DFT results

a near-interface O dangling bond back-bonded to two Hf for amorphous HfO2 on monolayer MoS2 (d_int = 1.2 Å (in a-HfO2, from interface #2)) was studied in TASK (remark: one site in one model; a metastable level in HSE06; the same calculation in HSE06 missed its lab check), where its transition level above valence band of monolayer MoS2 (0/-1) equals 0.01 eV.
Within HISS, a complex of one sulfur vacancy and 2 hydrogen atoms near the interface of amorphous SiO2 on single-layer MoS2 (defect depth 1.5 Å from interface 1, host monolayer MoS2) (remark: one site in one model; one charge is only metastable; includes a wider rearrangement of the stack; the same calculation in HSE06 missed its lab check) is found to have a transition level above valence band of monolayer MoS2 (-1/-2) of 2.57 eV.